Calculated properties

At the DD-PBE0 on HSE06 geometries level, a pair made of Al substituting for Si and a Si antisite on the Hf site in zircon-type HfSiO₄ (charge 0, spin 1/2, about C1 symmetry, nucleus: O with 1 Si at 1.78 Å and 1 Al at 1.87 Å, with the most spin) (remark: a lower, rearranged state exists) shows an isotropic hyperfine interaction with the oxygen-17 nucleus of -87.4 MHz, a uniaxial hyperfine constant b of the oxygen-17 nucleus (A∥ = a + 2b) of -85.4 MHz, a ¹⁷O nuclear quadrupole coupling e²Qq/h of 9.94 MHz and a spin-up minus spin-down electron count in the atom's Voronoi cell of 0.528 electrons.

According to HISS, N at an interstitial site in baddeleyite (ZrO₂) (N↑ − N↓ equivalent to 1 μB at q = +4 and 0 μB at q = +3, higher-lying local minimum at q = +4) (remark: one charge is never the lowest (negative U); the host also self-traps holes; such values missed their lab check) has a vertical valence-band-to-defect transition energy, initial charge +4 of 1.96 eV.

According to HSE06 on r²SCAN geometries, a Ga atom (bonded to 5 O; 3.63 Å from the defect) at an O vacancy holding two H (charge +2; as one H on metal and a hydroxyl; the missing O was bonded to 3 Ga; nearest metals Ga at 1.8 Å, Ga at 1.8 Å, Ga at 2.3 Å, Ga at 2.9 Å and Ga at 3.3 Å) in amorphous Ga2O3 (remark: such values missed their lab check; a learned potential made the glass) has a gallium-71 quadrupolar coupling C_Q of 19.5 MHz.

According to DFT-r2SCAN, Sb dissolved in Ru-Ti compound RuTi [Pm3̄m] (element-rich limits at μi = μi(pure element) or where a vacancy formation energy reaches zero, other compounds neglected) (remark: this method missed its lab check; this route is in doubt) has an equilibrium Ea for Ru-vacancy-assisted diffusion from the ground-state site, Ru-rich of 9.84 eV and an activation energy for Ru-vacancy-mediated diffusion at equilibrium under Ti-rich conditions, referenced to the most stable site of 5.19 eV.

At the HSE06-D3(BJ)//r²SCAN+rVV10 level, the reaction O-Ta(NMe2)4* → O-TaH(NMe2)3* + MeN=CH2 (β-hydride elimination; following O-H* + Ta(NMe2)5 → O-Ta(NMe2)4* + HNMe2; the grafted Ta is bonded to one O of the surface) on α-cristobalite SiO2(101) with 4.9 single silanols per nm² (1.63 nm² cell) shows a calculated thin-slab band gap with surface states for the starting surface of 4.72 eV, an E_HOMO (slab, vs. vacuum, before reaction) of -5.68 eV, an E_LUMO − E_vac of the slab before reaction of -0.96 eV, a calculated gap between the highest occupied and lowest unoccupied levels of the reacted thin slab (surface states included, any gaseous product removed) of 4.79 eV, a highest occupied level of the slab relative to the vacuum level after the reaction and removal of any gaseous product of -5.83 eV and a lowest unoccupied orbital energy of the slab on the vacuum scale after the step, once any gaseous product has left of -1.04 eV.

At the r²SCAN+rVV10//rev-vdW-DF2 level, the reaction MoBr3* → MoBr2* + Br* on Si-terminated Mo5Si3(110) (remark: the same calculation in rev-vdW-DF2 missed its lab check) shows a forward barrier Ea,fwd, referenced to the adsorbed reactant of 0.45 eV.

At the DFT-r2SCAN level, Sn substituting for Zn in magnesium zinc oxide (MgZnO₂) [Pmc2₁] (chemically ordered alloy) shows a distance between Sn and its nearest neighbor O in the 0 charge state of 2.18 Å and an off-center distance of the Sn dopant, charge state 0 of 0.06 Å.

According to PBEsol (partly with r²SCAN force constants) + T-matrix and Boltzmann transport, C substituting for N in beta-Si₃N₄ (N(2c, C₃ axis) site, charge +1, C displaced off the lattice site, without free-carrier scattering, 1e20 cm⁻³ defects, averaged over directions) (remark: the same calculation in r2SCAN missed its lab check on dopants that give free carriers; the defect's scattering is probably a little low; this method makes the pure crystal's conductivity far too high) has a LTC at room temperature with the defect modelled solely by changes in interatomic force constants of 112 W/mK.

According to ωB97M-V/C-PCM//B3LYP-D4, the aqueous cleavage of the Si-N bond of Si(NH2)2(OH)-NH2 (a cluster model of silicon nitride) by H3PO4 with H3O⁺ (3 further explicit waters, etchant at 1 mol/L, its parts already together, associative path) (remark: this method missed its lab check; the change with temperature is unreliable; ωB97M-V's Si-N barriers are far below those from measured etch rates) has a base-10 logarithm of the per-bond Eyring rate in s⁻¹ at 80 °C and a pre-associated etchant concentration of 1 mol L⁻¹ of 6.5 and a base-10 logarithm of the per-bond Eyring rate in s⁻¹ at 160 °C and a pre-associated etchant concentration of 1 mol L⁻¹ of 7.6.

According to ωB97M-V//r²SCAN+rVV10, the reaction N2H4(g) → N2H3* + H* (dissociative adsorption; N2H3 goes to the Al adatom and H to the N rest atom) at an adatom and the nearest rest atom (bare Al and bare N) on clean AlN(000-1)-2×2 with Al adatoms (1.00 nm² cell) (remark: r2SCAN+rVV10 missed its lab check on barriers) has a barrier height referenced to the adsorbed state of 0.69 eV, an energy of the transition state above the separated reactants of -1.55 eV and a reverse reaction barrier of 1.69 eV.

According to DD-r²SCAN, C substituting for La in hexagonal La₂O₃ (net magnetization 2 μB (q = -3), 1 μB (q = -4)) (remark: the same atoms are lower as another defect) has a (3-/4-) level relative to the valence band maximum of 4.85 eV and a (3-/4-) level's depth below the conduction band minimum of 1.19 eV.

At the r²SCAN+rVV10 level, the CsCl-type RuAl(110) / one sheet of h-BN / CsCl-type RuAl(110) junction (layers from the bottom up, 5:12:5 surface unit cells, at most 1.4% strain, close-packed rows turned 5° then 5° layer by layer, zigzag rows for the sheet) (remark: the same calculation in r2SCAN missed its lab check; an idealized interface; a layer is distorted or partly rebuilt; it has moments that may be an artifact) shows a work of adhesion (between the lower RuAl and the h-BN) of 0.85 J/m².

At the DFT-r2SCAN level, a Si dangling bond (backed by two Si and one O) near the interface of SiO2 on Si(001) (1.2 Å into the Si from interface 1, total charge +1, reaction: Si-H + H on an anion → bare Si + H2) (remark: one path at one site in one model; the reactants have a lower arrangement; the same calculation in HSE06 missed its lab check) shows an EIS − [E(DB⁰) + E(H₂, gas) + E(h⁺ at Si VBM)] of -0.27 eV.

At the r²SCAN+rVV10 level, rock-salt MgO with 2 Al on Mg sites and 1 Mg vacancy in a 16-formula-unit supercell (most stable configuration found, cell and ions fully relaxed, I4/mmm symmetry) (remark: not checked against measurements) shows an O contribution to the valence band maximum of 0.98, a CBM O fraction of 0.52, a CBM Mg fraction of 0.37 and a CBM Al fraction of 0.12.

At the B3LYP-D4/C-PCM level, the second transition state in the aqueous cleavage of the Si-Ge bond of Si(GeH3)(OH)2-GeH3 (a cluster model of SiGe) by F⁻ (2 further explicit waters, etchant at 1 mol/L, associative path; at this point: Si-Ge breaks) shows a Si–Ge distance to the leaving group of 3.102 Å and an absolute value of the imaginary frequency of 76 cm-1.

At the PBEsol on r²SCAN geometries level, Au diffusion via vacancies in tantalum nitride (TaN) [P6̄2m] (Ta-substitutional, in a pair with V_Ta, rich limits at Δμi = 0 or zero vacancy formation energy, whichever is reached first, without other compounds) (remark: the same calculation in r2SCAN missed its lab check; may not be converged with the cell's size; diffusion in real samples may be far faster) shows a Ta-rich activation energy for diffusion via equilibrium vacancies of 6.78 eV and a N-rich activation energy for diffusion via equilibrium vacancies of 4.09 eV.

According to HSE06 on r²SCAN geometries, the nearest metal to an H on metal at an O vacancy holding two H (charge +2) in amorphous 5:1:3 indium-gallium-zinc oxide (remark: such values missed their lab check, which had only other elements; a learned potential made the glass; some sites include a lasting rearrangement of the glass) has a ¹¹⁵In C_Q magnitude (mean of 5 In sites) of 247 MHz, a lowest absolute value of C_Q(¹¹⁵In) across 5 sites occupied by indium of 174 MHz, a maximum magnitude of the ¹¹⁵In quadrupolar coupling constant C_Q over 5 In sites of 304 MHz and a SD (1σ) of abs(C_Q) for ¹¹⁵In over 5 In sites of 58 MHz.

At the PBEsol on HSE06 geometries level, a pair made of Li substituting for Zn and N substituting for O in B4 ZnO (charge -1, spin 1/2, about C3v symmetry, nucleus: Li with 3 O at 1.92 Å and 1 N at 2.32 Å, part of the defect, 2.32 Å from the atom with the most spin) shows an a_iso(⁷Li) of 4.49 MHz, a dipolar HFCC A_dip of ⁷Li (A∥ = A_iso + 2A_dip) of 3.06 MHz, a CQ(⁷Li) of -0.25 MHz and a spin-up minus spin-down electron count in the atom's Voronoi cell of 0.036 electrons.

According to RPBE on r²SCAN geometries, Bi migration by the vacancy mechanism in Ni3Si [Pm-3m] (starting from Bi on Ni's site and a vacancy of Ni, whose lowest pair has Bi moved to Si's site) (remark: not checked against measurements; an upper bound; activation energies built on it missed their lab check) has an activation energy for migration in three dimensions of 2.10 eV and an E_saddle,max (solute hops) − E_min (solute–vacancy pair) of 1.20 eV.

At the LAK with a full core hole on r²SCAN geometries level, an O atom (neighbours Ga at 1.86 Å (which has 4 O), Zn at 2.15 Å (5 O), In at 2.19 Å (5 O), In at 2.23 Å (6 O); 3.33 Å from the defect) at an O vacancy (charge 0; the missing O was bonded to 2 In and 2 Ga; nearest metals Ga at 1.7 Å, In at 1.9 Å, Ga at 2.6 Å, In at 2.7 Å and Ga at 3.6 Å) in amorphous 2:3:1 indium-gallium-zinc oxide (smeared by 1 eV, energy axis anchored to the peak position measured for ZnO) (remark: not checked against measurements; a learned potential made the glass) shows an absolute height of the 1st of 4 peaks in the oxygen K-edge absorption spectrum of 0.94 Mb, a X-ray absorption cross-section σ at the 2nd of 4 O K-edge peaks of 0.93 Mb, an O K-edge absorption cross section at the 3rd of 4 peaks of 0.60 Mb and an O K-edge absorption cross section at the 4th of 4 peaks of 0.40 Mb.

At the DFT-r2SCAN level, Pb-doped β-Ga₂O₃ (C2/m, 1.67% of Ga sites substituted, 6.3×10²⁰ cm⁻³) (dopants: neutral and periodic, site neighbors: 6 O, lattice: undoped r2SCAN, site symmetry: m, SOC: off) (remark: not checked against measurements; another form is close in energy, and other methods may prefer it) shows a calculated mean position of the majority-spin Pb s level in the band gap with respect to the valence band top of 2.17 eV, a calculated onset of the majority-spin Pb s-derived gap state above the VBM of 2.05 eV, a calculated upper band edge of the in-gap Pb s level (majority spin) above the VB edge of 2.20 eV, a fractional occupation of the majority-spin Pb s level within the gap of 100 % and a Pb character of the majority-spin Pb s level in the band gap of 37 %.

According to DFT-HSE06, a pair made of a missing O atom and H at an interstitial site in m-HfO₂ (O site, CN = 3 (Hf), d_avg = 2.08 Å, M = 1 μB (q = 0), 0 μB (q = -1), metastable at q = -1) (remark: one charge is never the lowest (negative U)) has a ΔQ (0/-1) of 4.84 amu^½ Å and a largest atomic displacement between the 0 and -1 charge states of 1.57 Å.

At the DFT-r2SCAN level, an In atom (bonded to 6 O and 1 H; to 6 O without the defect; 2.11 Å from the defect) at interstitial H (charge -1; as H on metal; nearest metals In at 1.7 Å, Zn at 1.8 Å, In at 2.1 Å, In at 3.3 Å and In at 3.4 Å) in amorphous oxide of In and Zn in the atomic ratio 2:1 (remark: such values missed their lab check, which had only other elements; a learned potential made the glass; usually not the lowest form at this charge) shows a ¹¹⁵In C_Q of -206 MHz and a η (EFG) of 0.25.

According to HSE06 on r²SCAN geometries, a Zn atom (bonded to 4 O; 2.46 Å from the defect) at an O vacancy holding two H (charge +2; as one H on metal and a hydroxyl; the missing O was bonded to 2 Ga and 2 Zn; nearest metals Ga at 1.7 Å, Ga at 2.3 Å, Zn at 2.4 Å, Zn at 2.5 Å and Ga at 3.5 Å) in amorphous oxide of Ga and Zn in the atomic ratio 2:1 (remark: such values missed their lab check; a learned potential made the glass) has a C_Q (e²qQ/h) of ⁶⁷Zn of 48.4 MHz.

At the r²SCAN+rVV10//rev-vdW-DF2 level, the CHOH adsorbate on Ir(111) precovered with ethylcyclopentadienyl at an areal density of 1.9 nm⁻² (surface cell area 1.61 nm²) (remark: the same calculation in rev-vdW-DF2 missed its lab check on clean surfaces; the clean surface's cell may differ in width) shows a coverage-induced change in adsorption energy from the clean surface (positive if weaker) of 0.24 eV.

According to r²SCAN molecular dynamics, one impact of a neutral 75 eV Ar atom on F/Si(100)-(2×1) (two F per dimer, one on each atom) (along the surface normal, aimed 0.1 Å off the outermost atom (F), line of flight 0.11 Å from F located 1.5 Å above the top and 0.60 Å from Si at the top, substrate at 0 K, depths positive below the host's highest atom, negative above) (remark: one trajectory, not a mean) has a substrate kinetic energy Ek at 29.7 fs of 65.42 eV, a substrate kinetic energy Ek at 46.6 fs of 49.28 eV, a substrate kinetic energy Ek at 103.6 fs of 29.54 eV, a substrate kinetic energy Ek at 214.6 fs of 16.40 eV, a substrate kinetic energy Ek at 337.6 fs of 13.71 eV and a substrate kinetic energy Ek at 409.6 fs of 14.02 eV.

At the HSE06 (relaxed in HSE06) + transition-state theory with r²SCAN prefactors level, interstitial H in non-crystalline In-Ga oxide of metal ratio In:Ga = 1:2 (180-atom supercell, sample 2) (remark: a learned potential made the glass; the activation energy is too high, to judge by measurements) shows a log10 diffusion coefficient (cm²/s) of the defect with charge +1 at T = 100 °C of -16.8, a log10 diffusion coefficient (cm²/s) of the defect with charge +1 at T = 200 °C of -13.7, a log10 diffusion coefficient (cm²/s) of the defect with charge +1 at T = 300 °C of -11.6 and a log10 diffusion coefficient (cm²/s) of the defect with charge +1 at T = 400 °C of -10.2.

At the r²SCAN+rVV10 on rescaled r²SCAN geometries level, helium trapped by the silicon vacancy in ruthenium silicide (RuSi) [Pm3̄m] (He coordinated by 8 Ru and 6 Si, vacancy formation energy included, He referenced to He gas and removed Si to elemental Si) (remark: not checked against measurements) shows a solution energy without ZPE correction of 1.92 eV and a solution energy including r2SCAN zero-point energy of 2.02 eV.

At the ωB97M(2) with measured sublimation enthalpies and rev-vdW-DF2's formation energy of the solid level, the reaction Cu(hfac)(cod)(g) + [Al(N(CH3)2)3]2(g) → CuAl(s) + Al(N(CH3)2)2(hfac)(g) + cod(g) + 4 CH3NCH2(g) + 2 H2(g) (cod: 1,5-cyclooctadiene, hfac: hexafluoroacetylacetonate) (remark: the same calculation in ωB97M-V missed its lab check) shows a reaction enthalpy at 298 K of 5.78 eV.

At the PBEsol at r²SCAN's lattice level, B on Ga's site next to a vacancy of N in wurtzite GaN [P63mc] (charge +3, Cs symmetry) shows an average B–N bond length over 3 bonds to the defect B of 1.526 Å.

At the DLPNO-CCSD(T)/CBS//B3LYP-D4 plus ωB97M-V/SMD solvation level, aqueous Si–H oxidation of SiH(OH)₂-H with peracetic acid as the oxidant (+3 explicit H₂O, c(etchant) = 1 mol/L, stepwise oxidation, alternative to the most favorable path found) (remark: this method missed its lab check) shows a Gibbs free energy barrier at 25 °C (largest rise from the reactants or any preceding minimum) of 95.8 kJ/mol.

According to LAK ΔSCF on r²SCAN geometries, an In atom (with a share of the trapped electrons; neighbours O at 2.09, 2.10 and 2.11 Å; nearest metal In at 2.74 Å; 2.12 Å from the defect) at an O vacancy (charge 0; the missing O was bonded to 3 In and 1 Zn; nearest metals In at 1.8 Å, In at 2.1 Å, Zn at 2.4 Å, In at 2.4 Å and Ga at 2.9 Å) in amorphous In-Ga-Zn oxide (In:Ga:Zn = 3:1:1) (remark: not checked against measurements; a learned potential made the glass) has an In 3d core-level shift (CLS) from the mean In binding energy in the pristine film of -0.03 eV.